LDA (VWN) gives the (111) surface of MoIr3 (Pm-3m) (8.9 Å film) (remark: doubtful: it includes the strain energy of another functional's geometry) a γ_surf of 2.79 J/m^2.
PW91 predicts that the (001) surface of beta-MoB (Cmcm) (7.7 Å slab) (remark: doubtful: it includes the strain energy of another functional's geometry) has a γ_surf of 3.50 J/m^2.
EAM (force field) gives the (010) surface of MoW4 (Fmmm) (4.5 Å slab) a γ_surf of 2.48 J/m^2.
PBE+D3 predicts that the (110) surface of GaSb (13.2 Å slab) (remark: doubtful: it includes the strain energy of another functional's geometry) has a γ_surf of 0.63 J/m^2.
DFT-PBE predicts that the (001) surface of rock-salt PbTe (Fm-3m) (16.1 Å film) (remark: doubtful: it includes the strain energy of another functional's geometry) has a γ_surf of 0.16 J/m^2.
CHGNet 0.3.0 (machine-learned potential) gives the (0001) surface of C40 NbGe2 (6.8 Å slab) a γ_surf of 0.72 J/m^2.
DFT-PBEsol gives the (001) surface of rock-salt ScSe (21.6 Å slab) a γ_surf of 0.44 J/m^2.
PET-OMat-S (machine-learned potential) gives the (100) surface of AlGaN2 (Pmn21) (9.5 Å slab) a γ_surf of 1.96 J/m^2.
revTPSS predicts that the (001) surface of rutile HfO2 (P42/mnm) (4.8 Å film) (remark: doubtful: it includes the strain energy of another functional's geometry) has a γ_surf of 2.39 J/m^2.
PBE+D3 gives the (110) surface of stishovite (SiO2) (P42/mnm) (5.9 Å film) (remark: doubtful: it includes the strain energy of another functional's geometry) a γ_surf of 1.36 J/m^2. In experiments on SiO2 (phase not stated), the mean surface energy is 0.287 J/m² (surface free energy in vacuo).
PET-OMat-S (machine-learned potential) predicts that the (100) surface of Ni2YP2 (I4/mmm) (7.7 Å slab) has a γ_surf of 1.40 J/m^2.
DFT-PBE predicts that the (10-10) surface of AgHF2 (R-3m) (8.9 Å film) has a γ_surf of 0.24 J/m^2.
rigid-ion Morse (force field) gives the (010) surface of TiSiO4 (Cmmm) (12.5 Å film) a γ_surf of 1.69 J/m^2.
DFT-PBE predicts that the (001) surface of scheelite-type WPbO4 (11.9 Å slab) has a γ_surf of 0.29 J/m^2.
DFT-PBEsol gives the (001) surface of orthorhombic NaO4Cl (14.2 Å slab) a γ_surf of 0.10 J/m^2.
DFT-r2SCAN predicts that the (100) surface of Al4Sr (I4/mmm) (6.6 Å slab) has a γ_surf of 0.92 J/m^2.